Simulation summary

PBEsol run on cubic barium titanate, started as Pm-3m finished: total energy with respect to the P4mm structure = 3.56 meV per atom
HSEsol run on cubic perovskite lead titanate, started as Pm-3m (remark: doubtful: it includes the strain energy of another functional's geometry) finished: total energy with respect to the P4mm structure = 22.77 meV per atom
BLYP run on rhombohedral perovskite potassium niobate (remark: doubtful: it includes the strain energy of another functional's geometry) finished: total energy with respect to the P4mm structure = -2.38 meV per atom
rigid-ion Morse (force field) run on CaTiO3 (calcium titanate) in R3m finished: total energy with respect to the P4mm structure = 0.00 meV per atom